PBEsol run on Zn2NaRbP2 (P-3m1, trigonal) finished: elastic stiffness c13 = 12.98 GPa, elastic stiffness c33 = 45.61 GPa, elastic stiffness c44 = 17.95 GPa, Poisson's ratio (Hill) = 0.220, polycrystalline longitudinal elastic wave velocity v_l = 4.657 km s⁻¹, shear sound speed (polycrystalline) = 2.792 km s⁻¹
LDA run on Zn4W2Ti3Sc3 (I4/mmm, tetragonal) (remark: doubtful: it includes the strain energy of another functional's geometry) finished: ΔE_mix vs. P4/mmm Ti3WZn2 and P4/mmm Sc3WZn2 = 27.94 meV per atom